Computed values

r²SCAN gives chromium atom replacing aluminum at the Σ3 [1-10](111) symmetric tilt grain boundary in RhAl of CsCl type (preferred segregation site, areal solute density 1/0.61 nm⁻²) a shortest Cr–Rh interatomic distance involving the solute of 2.60 angstrom, a shortest Cr–Al interatomic distance involving the solute of 2.81 angstrom, a Hirshfeld magnetic moment of the Cr solute of 3.16 μ_B and a site volume of the Cr solute from Voronoi tessellation of 13.6 Å3.